Calculated properties

formula, symmetry, case, method, remark, result
bare β-Si3N4(0001), -, "C atom (in C5HF6O2; bonded to O and 2 C, and to N of the surface; one of 2 alike) of reacted hexafluoroacetylacetone (enol) (split into C5HF6O2 (on N and Si) and H (on N)), coverage 0.67 per nm²", r2SCAN on r2SCAN+rVV10 geometries, "the surface is metastable, as it has a lower form; other products may be lower", "Bader charge of C (ground state) 0.88 e; Bader charge of C (with the core hole, counting its charge) -0.15 e; adsorbate's gain of Bader electrons with the core hole (which overstates the charge transfer) 0.73; range of the initial-state C 1s shifts over the like atoms (highest less lowest) 0.07 eV"
ScAl₃, #221, "L12 phase, uniaxially strained perpendicular to the (111) planes, in-plane lattice constrained", DFT-r2SCAN, -, distance between the Al-Al neighbours that the load stretches most (at 0% tensile strain) 2.887 Å; distance between the Al-Al neighbours that the load stretches most (at 1.2% tensile strain) 2.910 Å; distance between the Al-Al neighbours that the load stretches most (at 3% tensile strain) 2.945 Å; distance between the Al-Al neighbours that the load stretches most (at 6% tensile strain) 3.004 Å; distance between the Al-Al neighbours that the load stretches most (at 9% tensile strain) 3.063 Å; distance between the Al-Al neighbours that the load stretches most (at 12% tensile strain) 3.122 Å
zircon (ZrSiO₄), -, "defect pair of P substituting for Si and P substituting for Si (P(Si)–P(Si)), charge +1, spin 1/2, about Cs symmetry, nucleus: O with 1 Si at 1.61 Å and 2 Zr at 2.18 to 2.21 Å, 2.18 Å from the atom with the most spin", r2SCAN on HSE06 geometries, this charge is never the stable one, net spin on the atom (in its Voronoi cell) 0.032 electrons
SiH₃(NiPr₂) on the bare (111) surface of bixbyite In₂O₃, -, molecularly adsorbed at 0.56 per nm², r2SCAN+rVV10, "at best metastable, as a reacted form is lower in r2SCAN+rVV10", shortest bond from adsorbate H to surface In 1.88 Å; shortest bond from adsorbate Si to surface O 1.72 Å; largest change in Si-H bond length on adsorption 0.258 Å; largest change in Si-N bond length on adsorption 0.090 Å; largest change in C-N bond length on adsorption 0.044 Å
bare W(100) slab, -, "one impact of a neutral 25 eV He atom, impacting along the normal, in-plane distances 1.21 Å and 1.58 Å from two uppermost W atoms, at 0 K", r2SCAN molecular dynamics, "one trajectory, not a mean", closest approach of the projectile to any W atom 1.09 Å; greatest recoil energy of any of the slab's W atoms 1.94 eV
H interstitial in amorphous Ga-Sn-Zn-O (Ga:Sn:Zn = 1:2:4), -, average over sites, DFT-HSE06, a learned potential made the glass; not checked against measurements, energy as a hydroxyl beside two trapped electrons less that as a hydride (charge -1) -1.11 eV
InGaZnO₄ in the amorphous state, -, "Zn atom (bonded to 5 O; 3.00 Å from the defect) at an O vacancy with one H 2.7 Å away (charge -1; as H on metal; the missing O was bonded to 1 In and 3 Zn; the metals nearest to the vacant site are In at 1.4 Å, Zn at 2.2 Å, Zn at 2.4 Å, Zn at 3.0 Å and In at 3.2 Å)", HSE06 on r2SCAN geometries, "such values missed their lab check; a learned potential made the glass; metals trap two of the electrons, and in HSE06 such forms are almost never as stable as charge +1; includes a lasting rearrangement of the glass", quadrupole coupling C_Q of ⁶⁷Zn 35.9 MHz
α-cristobalite SiO2(101) with 4.9 single silanols per nm², -, "reaction O-W(NtBu)2(NMe2)* + H2 → O-WH(NtBu)2* + HNMe2 (co-reactant's ligand exchange; following O-H* + W(NtBu)2(NMe2)2 → O-W(NtBu)2(NMe2)* + HNMe2; the grafted W is bonded to one O of the surface), 1.63 nm² cell", rev-vdW-DF2//r2SCAN+rVV10, r2SCAN+rVV10 missed its lab check on barriers, activation barrier (from the adsorbed state) 1.39 eV; transition-state energy (relative to the separated reactants) 1.30 eV; reverse barrier (from the adsorbed products) 1.50 eV
4H-SiC, -, "defect pair of O substituting for C and a C vacancy (O(C)–V(C)), hexagonal and quasi-cubic C sites, net spin 0 μB at charge 0 and 1 μB at charge -1, metastable configuration at charge 0", DFT-HSE06, -, mass-weighted displacement ΔQ between the charge states (0/-1) 1.03 amu^½ Å; largest displacement of an atom between the charge states (0/-1) 0.08 Å
the reaction Ni(CH2CHCH2)Cp(g) → Ni(s) + CpH(g) + 1/2 CH2CHCHCH2(g) + 1/2 C2H2(g), -, -, ωB97M(2) with measured sublimation enthalpies, the same calculation in ωB97M-V missed its lab check, reaction enthalpy at 298 K 2.07 eV
gas-phase reaction Ru(NH₂)Cl₃ + NH₃ → Ru(NH₂)₂Cl₂ + HCl, -, -, ωB97M-V//ωB97X-D3(BJ), -, Eckart tunneling factor at the highest transition state (100 °C) 1; Eckart tunneling factor at the highest transition state (200 °C) 1; Eckart tunneling factor at the highest transition state (300 °C) 1; Eckart tunneling factor at the highest transition state (400 °C) 1
SiO₂/Si(110), -, "Si atom (bonded to 1 H at 1.55 Å, 1 O at 1.73 Å and 3 Si at 2.41 to 2.46 Å; bonded to the added H; 0.6 Å into the Si from the interface) at interstitial H (charge -1; 0.3 Å into the Si from the interface) in a stack", PBEsol ΔSCF on HSE06 geometries, atoms' shifts narrowly missed their lab check; one small model of the interface; the frozen core made Si's shifts 12% too large in test molecules, core-level Si 2p binding-energy shift (relative to the same atom without the defect) -0.77 eV; initial-state part of the Si 2p shift (relative to the same atom without the defect) -0.76 eV; final-state (screening) part of the Si 2p shift (relative to the same atom without the defect) -0.01 eV
"H-saturated Si(100)-(2×1) dimer surface, one H per dimer atom", -, "reaction Si-H* + Fe(iPr-amd)2 → Si-Fe(iPr-amd)* + HiPr-amd (ligand exchange on a hydrogen-ended surface; iPr-amd = N,N'-diisopropylacetamidinato), 1.18 nm² surface cell", HSE06-D3(BJ)//r2SCAN+rVV10, not checked against measurements; crowded by its periodic images, activation barrier (from the adsorbed state) 0.73 eV; transition-state energy (relative to the separated reactants) -0.38 eV; reverse barrier (from the adsorbed products) 0.92 eV
"bond-breaking step RuOF₄* → RuOF₃* + F* on hydrogen-precovered ruthenium (0001), 11.8 H nm⁻²", -, surface cell area 1.02 nm², optB88-vdW//rev-vdW-DF2, the same calculation in rev-vdW-DF2 missed its lab check on clean surfaces' barriers, "activation barrier from the adsorbed reactant 0.07 eV; energy of the transition state relative to the gas-phase reactant -3.05 eV; energy of the transition state less that on the clean surface, both relative to the gas 1.39 eV"
a-Ga-Zn-O (cation ratio Ga:Zn = 1:1), -, "Zn atom (bonded to 3 O; to 4 O without the defect; 1.61 Å from the defect) at an O vacancy (charge 0; the missing O was bonded to 1 Ga and 3 Zn; nearest metals Zn at 1.6 Å, Ga at 1.6 Å, Zn at 1.8 Å, Ga at 3.0 Å and Zn at 3.0 Å)", LAK on r2SCAN geometries, such values missed their lab check; a learned potential made the glass, quadrupole coupling C_Q of ⁶⁷Zn -14.6 MHz
"free-standing Hf₀.₅Zr₀.₅O₂ slab (parent phase: polar orthorhombic Pca21, orientation: (010), cation layers: 6)", -, "4 H₂O adsorbed for every 27 Å² of each face, alternately stacked Hf and Zr planes, polar direction parallel to c", r2SCAN on r2SCAN+rVV10 geometries, the same calculation in r2SCAN+rVV10 missed its lab check; the bare film is only metastable, "energy change from the bare film (per H2O taken up, negative if favorable) -1.200 eV"
C migration toward the surface in the N-terminated ε-phase TaN(10-11) slab, -, "1.2 C/nm², most stable site at 2.15–4.3 Å depth → most stable site at depth ≤ 2.15 Å", rev-vdW-DF2, "not checked against measurements; metastable, as a structure with a displaced host atom lies lower; the saddle leads to a state with a displaced host atom; not the effective barrier, as the route passes a lower minimum that would trap the atom", energy of the saddle point relative to the starting site (without zero-point energy) 0.15 eV
zincblende InSb, -, Pd substituting for In (Pd(In)), DD-RSH-CAM, a further charge may be stable; this method missed its lab check, only stable charge 0.00 e
a-SiC:H with 42 at.% H (modeled as Si₄₀C₄₄H₆₀), -, "reaction Si-C + CH3OH → Si-OCH3 + H-C of one molecule with one Si-C bond, one 1.91 Å Si–C bond chosen for a low transition state, attacked Si bonded to 1 H and 3 C, leaving C bonded to 1 H and 3 Si at 101°, 103° and 131° to the bond", transition-state theory on r2SCAN+rVV10, not checked against measurements; the glass is a bond-switching model; may be several orders of magnitude too high; no tunnelling or back reaction, "log10 of the rate constant in s⁻¹ (once the molecule is beside the bond, 25 °C) -5.3; log10 of the rate per bond in s⁻¹ (in equilibrium with the gas at 1 bar, 25 °C) -19.9"
"AlN:Ca,Zr (8.33 and 8.33 cat%, respectively), layered hexagonal structure with the layers fixed flat", -, "epitaxial constraint: wurtzite-phase (0001), biaxial strain -2%, single quasirandom configuration, Al₄₀Ca₄Zr₄N₄₈", r2SCAN+rVV10, not checked against measurements, energy relative to the wurtzite film 507.7 meV per formula unit
single Ir adatom at a close-packed step of Nb(110), -, -, transition-state theory on PBEsol, "the same calculation in r2SCAN+rVV10 missed its lab check on barriers; the adatom is metastable, as it's lower once it enters or rearranges the surface", rate per path of hopping along the step's foot (25 °C) 340 s⁻¹; rate per path of hopping along the step's foot (100 °C) 29000 s⁻¹; rate per path of hopping along the step's foot (250 °C) 4.8e+06 s⁻¹; rate per path of hopping along the step's foot (400 °C) 8.2e+07 s⁻¹
amorphous InGaZnO₄ with an amorphous SiO₂ overlayer (model #2), -, Si atom (bonded to 3 O at 1.63 to 1.65 Å and 1 Si at 2.37 Å; 1.4 Å from the defect's centre; 5.6 Å into the amorphous SiO2 from the interface) at an O vacancy (charge 0; 5.7 Å into the amorphous SiO2 from the interface) in a stack, HSE06 ΔSCF, atoms' shifts narrowly missed their lab check; one small model of the interface; the frozen core made Si's shifts 12% too large in test molecules, core-level Si 2p binding-energy shift (relative to the same atom without the defect) -0.63 eV
"restructured, hydroxylated h-La₂O₃(0001) surface bearing OH, after uptake of 6.7 HCl molecules per nm²", -, "reaction HCl(g) → HCl(surface, split or whole), 1.20 nm² surface cell", RPBE//r2SCAN+rVV10, "not checked against measurements; a rebuilt layer, which a real surface needn't reach", mean reaction energy (from 5.0 per nm² up to this coverage) -0.98 eV
baddeleyite-type HfO₂, -, "defect pair of Sc substituting for Hf and Ta substituting for Hf (Sc(Hf)–Ta(Hf)), charge 0, atom: Sc with 7 O at 2.05 to 2.30 Å, part of the defect", DFT-r2SCAN, -, Bader charge of Sc (ground state) 2.12 e